Calculated properties

Calculations on Li₄S₅SeSi₂ (#8) with GGA-PBEsol yield a static dielectric constant of 7.1.
With GGA-PBEsol, we obtain for La₂Lu₃O₉Y (#156) a static dielectric constant of 22.4.
With GGA-PBEsol, we obtain for Cd₂Mg₂S₂SeTe (#6) (remark: doubtful) a static dielectric constant of 8.9.
With r2SCAN meta-GGA, we obtain for O₈SiSn₃ (#10) a static dielectric constant of 29.4.
Calculations on F₃H₅Lu₈O₈ (#160) with GGA-PBEsol yield a static dielectric constant of 14.3.
Calculations on Al₂AsSb (#122) with GGA-PBEsol (remark: doubtful) yield a static dielectric constant of 12.7.
Calculations on Al₂BiP (#122) with GGA-PBEsol (remark: doubtful) yield a static dielectric constant of 15.0.
With GGA-PBEsol, we obtain for magnesium orthogermanate (#164) a static dielectric constant of 8.6.
Calculations on S₂Se₂TeZn₅ (#1) with GGA-PBEsol yield a static dielectric constant of 10.3.
With r2SCAN meta-GGA, we obtain for rocksalt strontium sulfide (#225) a static dielectric constant of 10.5. In experiments on it, the static permittivity is 9.4.
Calculations on Cu2ZnSiS2Se2 (C2) with GGA-PBEsol (remark: doubtful) yield a static dielectric constant of 11.1.
With r2SCAN meta-GGA, we obtain for La2Si2O7 (P43212) a static dielectric constant of 11.7.